Within DFT (PBE), Ca6YIr2 (C2/c) is found to have a magnetization M of 0.0 μ_B/atom.
Within hybrid DFT (HSE06), trigonal RbLiSiF$_6$ (P-31c) is found to have a computed electronic band gap of 9.3 eV.